* C5H9NO6S (P-1): HSE calculated band gap 4.5 eV